r2SCAN+rVV10 predicts that the reaction CHO2* + H2 → HCOOH + H* at a full inhibitor layer of HCOOH (bound by HCOOH + OH* → CHO2* + H2O; 1.4 per nm²) on methylated a-SiO<sub>2</sub> slab modeling SiOCH, bearing 2.8 Si-CH<sub>3</sub> groups and 1.4 OH groups per nm² (1.45 nm² cell) (remark: one patch of a glass that a learned potential made; the slab may have a lower form) has a H–O separation at the saddle point for the bond that forms of 1.36 angstrom, a H–Si separation at the saddle point for the bond that forms of 1.73 angstrom, a transition-state distance of the cleaved H-H bond of 0.90 angstrom, an O–Si separation at the saddle point for the bond that breaks of 1.83 angstrom, a lower limit of the transition-state imaginary frequency of 723 1/cm and a ΔZPE‡ relative to the separated reactants of 0.15 eV.